First-principles data

NbTa₅ (Cmmm, #65) / r2SCAN meta-GGA / ρλ along the worst axis: 5.51 ×10⁻¹⁶ Ω m²